First-principles data

| Compound | Space group | Case | Functional | Remark | Result |
|---|---|---|---|---|---|
| CuAgO2 | P21/c, monoclinic | - | r²SCAN | - | lattice constant a 5.825 Å; lattice constant b 3.269 Å; lattice constant c 5.120 Å; density 7.300 g/cm³; mean distance to the nearest neighbour 1.933 Å; β of the conventional cell 108.4 ° |
| ZrNbFe2P2 | Pmn21 | +4.5% shear strain between [001] and [010] | PBEsol+DMFT | - | largest lasting moment of a d shell in the paramagnet 0.245 μB; largest instantaneous moment of a d shell 1.716 μB; mass enhancement of the quasiparticles 1.303 |
| Mo2TiSe6 | P-31m | - | rev-vdW-DF2 | - | density of states within about 0.2 eV of the Fermi level 0.484 states/eV per atom |
| ordered SrSn0.5Ge0.5P2 | I-4, tetragonal | - | GW (G₀W₀@HSE06) | - | computed band gap 1.85 eV |
| KMgBiCl6 | P312 | at 3 GPa | HSE06+BSE | - | median energy of the optical transitions 7.924 eV |
| Pt3Cu2IrMo2 | Pmm2, orthorhombic | - | r²SCAN | - | density of states within about 0.2 eV of the Fermi level 0.842 states/eV per atom; shear modulus (Hill average) 81.78 GPa; Young's modulus (Hill average) 222.1 GPa; Poisson's ratio (Hill average) 0.358; longitudinal speed of sound in a polycrystal 4.832 km/s; transverse speed of sound in a polycrystal 2.272 km/s |
| AgPSe | Pnma | -1.6% biaxial strain in the (001) plane | PBEsol | - | density of states within about 0.4 eV of the Fermi level 0.144 states/eV per atom; energy relative to the unstrained cell 2.512 meV/atom; mean in-plane stress, positive in tension -1.118 GPa |
| Ir3Mn2Ge | P63/mmc, hexagonal | - | PET-OMat-S (machine-learned potential) | not the ground state | elastic constant C44 21.30 GPa; Poisson's ratio (Hill average) 0.386; longitudinal speed of sound in a polycrystal 4.396 km/s; transverse speed of sound in a polycrystal 1.893 km/s; elastic Debye temperature 254.8 K |